* Mg4LaZn8 (space group C2/m, no. 12): vdW-DF N(E) within ~0.4 eV of EF 0.297 states/eV per atom
* Ir3Ni (space group P4/mmm, no. 123), Pd_Ni center, 1-in-8 replacement: HSE06 hybrid DFT N(E) within ~0.4 eV of EF 0.673 states/eV per atom
* V5S4 (space group I4/m, no. 87), Ni_V center (7-fold site), 1-in-15 replacement: r2SCAN meta-GGA N(E) within ~0.4 eV of EF 0.567 states/eV per atom
* CaPd2In7 (space group I4/mmm, no. 139), V_In⁰ center (5-fold site), cell size N_atoms = 30: MS-B86bl N(E) within ~0.4 eV of EF 0.403 states/eV per atom